Computed values

crystal	case	theory	remark	formation energy at the most stable site (charge -1, counting only the hydride at -1) [eV]
interstitial hydrogen in amorphous indium zinc oxide (In:Zn = 2:1)	simulation cell of 168 atoms, sample ID 5, Fermi level at the conduction band bottom, energies vs. ½H2	HSE06 (relaxed in HSE06)	a learned potential made the glass; not checked against measurements	0.64